Compound  Symmetry  Functional  E(VB) − E(VB−1) [eV]
cesium tetrabromopalladate(II)  P4/mmm, tetragonal  r²SCAN+rVV10  0.00
zinc metagermanate  C2/c, monoclinic  r²SCAN  0.05
Na6BaBr8  Fm-3m  r²SCAN+rVV10  0.00
CsI₈In₂Rb  R3̄, rhombohedral  r²SCAN+rVV10  0.00
RbNaCu2F8  I-4  r²SCAN  0.00
hexagonal bromide of Millon's base  -  r²SCAN+rVV10  0.08
Cl₂FrTl  R3̄m, rhombohedral  r²SCAN+rVV10  0.90
CuFIK  P3m1, trigonal  r²SCAN+rVV10  0.00
BaHHgSb  P3m1, trigonal  r²SCAN+rVV10  0.00
InGa2AlS6  C2/c  r²SCAN  0.00
Br₈CeNa₂Sr  P2/m, monoclinic  r²SCAN+rVV10  0.10
Rb2DyBiSe4  P2/m  r²SCAN+rVV10  0.28
Cs₃Er₂HoTe₆  C2/m, monoclinic  r²SCAN+rVV10  0.00
KO₄SeTl  Cmcm, orthorhombic  r²SCAN  0.00
Cs2PbI3Cl  Immm  r²SCAN+rVV10  0.84
Mg₅P₄Rb₂  Cmcm, orthorhombic  r²SCAN  0.00